NaLaAs2 in Cmcm
functional: GGA-PBE
average volume per atom: 26.3 Å3/atom

CaBe2Ge2-type ThNi2P2
functional: r²SCAN
average volume per atom: 15.1 Å3/atom

SbPO4 (antimony(III) phosphate) in P21/m, monoclinic
functional: r2SCAN+U
average volume per atom: 14.0 Å3/atom

P2S16 in P1, triclinic
functional: r2SCAN+D4
average volume per atom: 27.2 Å3/atom

(P4S3)(NH3) in P21/m, monoclinic
functional: r2SCAN+D4
average volume per atom: 18.7 Å3/atom

ZnReN2 in P63/mmc
functional: r²SCAN
average volume per atom: 10.7 Å3/atom

KBeNbO4 in P63, hexagonal
functional: r²SCAN
average volume per atom: 15.5 Å3/atom

Ba2CeF8 in I4/mmm, tetragonal
functional: r²SCAN
average volume per atom: 20.0 Å3/atom